crystal & symmetry & system & functional & remark & result \\
\hline
CS$_{2}$ & P4$_{2}$/mnm, no. 136 & - & HLE16 & doubtful & electron effective mass 2.38 mₑ \\
NbTa$_{2}$W$_{5}$ & Pm, no. 6 & - & PBEsol & - & density of states within about 0.2 eV of the Fermi energy 0.477 states/eV per atom \\
Sb$_{8}$SeS$_{5}$Te$_{6}$ & Pm, no. 6 & - & PET-OMat-S+D3(BJ) (machine-learned potential) & - & volume 28 Å3/atom \\
CBr$_{3}$F$_{3}$Ge & C2/m, no. 12 & at a pressure of 1 GPa & r2SCAN+rVV10 & - & volume 22 Å3/atom \\